Computed values

substrate-free ZrO2 film 6 cation layers thick, cut parallel to the (001) plane of the non-polar Pbcn crystal, indexing cell 5.0 Å × 5.6 Å × 5.2 Å, H2O uptake of 1 per 28 Å² per side / one-shot HSE06 on r²SCAN+rVV10 orbitals and geometries (remark: the same calculation in r2SCAN+rVV10 missed its lab check; the Pbcn crystal isn't quite a minimum; it may have no barrier to the lower form; only metastable) / surface energy per unit area (mean of both faces, relative to the crystal and free H2O at 0 K): 0.68 J m-2
free-standing (001) slab of polar orthorhombic (Pca21) Hf0.5Zr0.5O2 with 3 cation layers, 1 O²⁻ per 53 Å² in excess on the positive surface with an equal deficit on the negative surface, 1×2 cell, Hf and Zr occupying alternate planes, polar along c / PBEsol on r²SCAN+rVV10 geometries (remark: not checked against measurements; it may have no barrier to the lower form; only metastable) / surface energy per unit area (mean of both faces): 1.87 J m-2 / ΔE_tot w.r.t. the bulk P21/c phase: 1083.3 meV per cation / vacuum level offset ΔE_vac (positive polar face minus negative polar face): 0.69 eV
a free-standing (110) film of 4 cation layers cut from α-PbO2-type (Pbcn) GeO2, indexed on a 4.3 × 5.3 × 4.8 Å cell, with 3 H2O taken up on each face per 33 Å² cell / r²SCAN on r²SCAN+rVV10 geometries (remark: the same calculation in r2SCAN+rVV10 missed its lab check) / surface energy per unit area (mean of both faces, relative to the crystal and free H2O at 0 K): -0.67 J m-2 / ΔE per adsorbed H2O with respect to the clean film (negative when adsorption is favored): -1.432 eV
a free-standing (010) film of 10 cation layers cut from β (C2/m) Ga2O3, indexed on a 12.2 × 3.0 × 5.8 Å cell, with 2 × (3 O replaced by 2 N) on each face per 69 Å² cell / LDA on r²SCAN+rVV10 geometries (remark: not checked against measurements; it may have no barrier to the lower form; only metastable) / surface energy per unit area (mean of both faces, relative to the crystal and free NH3 and H2O at 0 K): 3.21 J m-2 / energy relative to the bulk β (C2/m) phase and free NH3 and H2O at 0 K: 692.3 meV per cation / oxygen-to-nitrogen exchange reaction energy of the bare film with NH3, evolving H2O, per 3 O replaced by 2 N (negative when favoured): 3.431 eV / magnitude of the vacuum-level step across the film: 0.02 eV
a free-standing (111) film of 6 cation layers cut from brookite (Pbca) TiO2, indexed on a 9.2 × 5.4 × 5.1 Å cell, bare / PBEsol on r²SCAN+rVV10 geometries (remark: not checked against measurements) / surface energy per unit area (mean of both faces): 0.89 J m-2 / magnitude of the vacuum-level step across the film: 0.01 eV
unsupported 4-cation-layer HfO2 (001) slab cleaved from the antipolar Pbca phase, hkl relative to a 10.0 Å × 5.2 Å × 5.0 Å cell, unpassivated / LDA on r²SCAN+rVV10 geometries (remark: not checked against measurements; it may have no barrier to the lower form; only metastable) / surface energy per unit area (mean of both faces): 2.02 J m-2 / ΔE_tot w.r.t. the bulk P21/c phase: 849.2 meV per cation / magnitude of the vacuum-level step across the film: 0.00 eV